{"compound": "FePd2Ni5", "space_group": "I4/mmm", "system": "(100) surface, 3.6 Å film", "method": "HSE12s", "density of states within about 0.2 eV of the Fermi level [states/eV per atom]": 0.243, "spin polarisation near the Fermi level [%]": -14.88, "largest spin moment on one atom [μB]": 3.449}
{"compound": "Au8 Hf3 In4 Zr5", "space_group": "Amm2", "method": "DFT-PBEsol", "bulk modulus [GPa]": 143}
{"compound": "Mg2 Si1 Te4", "space_group": "I4̄2m", "system": "Te-site As, site fraction 1/20", "method": "DFT-PBEsol", "substitution energy [eV]": 1.29}
{"compound": "Br6 Cs2 Hg1 Pt1 (100) surface", "space_group": "I4/mmm", "system": "3.9 Å slab", "method": "DFT (r2SCAN)", "surface energy [J/m²]": 0.17}
{"compound": "Bi1 Ge2 Hf1 O8", "space_group": "I4̄m2", "method": "HSEsol", "calculated band gap [eV]": 0.00}
{"compound": "rock-salt lead selenide", "space_group": "Fm3̄m", "system": "Pb-site Hf, with 3.7% hafnium", "method": "DD-r2SCANH", "calculated widest gap near the Fermi level [eV]": 1.009, "net spin moment of the cell [μB]": 0.000, "largest spin moment on one atom [μB]": 0.000, "measured": "undoped PbSe (Fm-3m): band gap 0.27 eV (approximate)"}
{"compound": "NaAsS2", "space_group": "C2/c", "system": "(001) surface, 11.0 Å film", "method": "hybrid DFT (HSE06)", "mean distance to the nearest neighbour [Å]": 2.385, "distance between the film's outermost nuclei [Å]": 8.615, "shortest distance between two atoms [Å]": 2.164}
{"compound": "Co2 Fe1 (001) surface", "space_group": "C2/m", "system": "15.8 Å slab", "method": "DFT-PBEsol", "density of states within about 0.2 eV of the Fermi level [states/eV per atom]": 0.978, "spin polarisation near the Fermi level [%]": -66.31, "largest spin moment on one atom [μB]": 2.644}